Simulation summary

r²SCAN+rVV10 predicts that Co/Zr(0001) (single adatom) (remark: this method missed its lab check on metal adatoms; the adatom is metastable, as it's lower once it enters or rearranges the surface; functionals disagree on its spin; the slab's magnetism may be an artefact) has an E$_b$ of the adatom relative to the free atom (negative = bound) of -4.199 eV.
r²SCAN+rVV10 gives a single Al adatom on bare CoSi2(111), ending in a Si-Co-Si trilayer (remark: this method missed its lab check on metal adatoms) an E$_b$ of the adatom relative to the free atom (negative = bound) of -4.769 eV.
RPBE gives Y/Rh(100) (single adatom) (remark: the same calculation in r2SCAN+rVV10 missed its lab check on metal adatoms) an E$_b$ of the adatom relative to the free atom (negative = bound) of -6.063 eV.
r²SCAN+rVV10 predicts that the Sn monomer on monolayer MoTe$_2$ (remark: this method missed its lab check on metal adatoms; functionals disagree on its spin) has an E$_b$ of the adatom relative to the free atom (negative = bound) of -1.201 eV.
r²SCAN+rVV10 predicts that a single Cr adatom on Al(110) (remark: this method missed its lab check on metal adatoms; the adatom is metastable, as it's lower once it enters or rearranges the surface) has an E$_b$ of the adatom relative to the free atom (negative = bound) of -2.908 eV.
HSE06+D3(BJ)//r²SCAN+rVV10 predicts that a single Ir adatom on monolayer WSe2 under 3% of biaxial tension (remark: the same calculation in r2SCAN+rVV10 missed its lab check on metal adatoms) has an E$_b$ of the adatom relative to the free atom (negative = bound) of -2.744 eV.
HSE06+D3(BJ)//r²SCAN+rVV10 predicts that the Ir monomer on monolayer MoS$_2$ (remark: the same calculation in r2SCAN+rVV10 missed its lab check on metal adatoms) has an E$_b$ of the adatom relative to the free atom (negative = bound) of -3.084 eV.
RPBE predicts that a single Os adatom on bare θ-TaN(0001), ending in Ta (remark: the same calculation in r2SCAN+rVV10 missed its lab check on metal adatoms) has an E$_b$ of the adatom relative to the free atom (negative = bound) of -7.630 eV.